Calculated properties

At the r²SCAN level, KSCN (potassium thiocyanate) (space group Pmn2_1) shows an εs of 4. In the lab, KSCN (Pbcm) shows a static permittivity of 7.9 (298 K, at 2 MHz). According to r²SCAN, trigonal lithium hexafluorozirconate has an εs of 9. At the HSE level, ScOF (scandium oxyfluoride) (space group Imma) shows an εs of 9. At the r2SCAN+D4 level, AsPS3 (space group P1) shows an εs of 8.